{"compound": "Cs2HgS2O6", "space_group": "R-3m", "method": "MACE-MPA-0+D3(BJ) (machine-learned potential)", "minimum optical phonon frequency ω_min at the Γ point (imaginary modes negative) [1/cm]": 60.65}
{"compound": "CsNaMnH6", "space_group": "F-43m", "method": "PBEsol", "mean atomic volume [Å3/atom]": 16}
{"compound": "HfTaSe4", "system": "ultrathin sheet, +2% in-plane biaxial strain", "method": "LDA", "calculated electronic band gap [eV]": 0.0}
{"compound": "Ba4ZrSnO8", "space_group": "C2/m", "method": "SevenNet-0 (machine-learned potential)", "isotropic shear modulus μ (Hill approximation) [GPa]": 50.88, "E_Hill [GPa]": 130.2, "ν_VRH": 0.280, "longitudinal sound speed in the polycrystalline material [km/s]": 5.230, "shear sound speed (polycrystalline) [km/s]": 2.893, "Debye temperature (elastic) [K]": 370.9}
{"compound": "Cs2ClBr", "space_group": "C2/m", "method": "PBE", "mean atomic volume [Å3/atom]": 47}
{"compound": "AgCu2Al", "space_group": "P3m1", "method": "LDA (VWN)", "electronic DOS in a window of about ±0.4 eV centered on the Fermi energy [states/eV per atom]": 0.261}
{"compound": "Tl2Y2S3O", "space_group": "Pm", "system": "(001) in-plane biaxial strain of +2%", "method": "PBEsol", "harmonic mean of the directional hole effective masses [m_0]": 0.419, "strain energy per atom [meV atom⁻¹]": 6.036, "average in-plane stress (σ_xx + σ_yy)/2 (tensile > 0) [GPa]": 2.067}
{"compound": "ZrRuSi", "space_group": "P-62m", "system": "+2.25% shear strain between [1-100] and [11-20]", "method": "PBE", "electronic DOS in a window of about ±0.2 eV centered on the Fermi energy [states/eV per atom]": 0.442}
{"compound": "In2GaS3", "space_group": "Immm", "system": "(001) in-plane biaxial strain of -0.75%", "method": "PBE", "cell length a [angstrom]": 3.863, "b-axis lattice constant [angstrom]": 5.677, "c lattice constant [angstrom]": 11.88, "density ρ [g cm⁻³]": 5.043, "average nearest-neighbor distance [angstrom]": 2.739, "shortest S nearest-neighbour distance [angstrom]": 2.712}
{"compound": "CdZnSSe", "space_group": "Pmm2", "system": "(010) in-plane biaxial strain of -1%", "method": "LDA", "strain energy per atom [meV atom⁻¹]": 1.498, "average in-plane stress (σ_xx + σ_yy)/2 (tensile > 0) [GPa]": -1.040}
{"compound": "Ti2TaCo3", "space_group": "Cm", "method": "LDA (VWN)", "electronic DOS in a window of about ±0.4 eV centered on the Fermi energy [states/eV per atom]": 1.004}
{"compound": "BiSe3", "space_group": "P4/mmm", "method": "PBE+D3(BJ)", "density ρ [g cm⁻³]": 7.291, "average nearest-neighbor distance [angstrom]": 2.750, "cell length a [angstrom]": 2.995, "c lattice constant [angstrom]": 11.32, "⟨d_NN⟩ (Bi site, 6-fold coordination) [angstrom]": 2.994}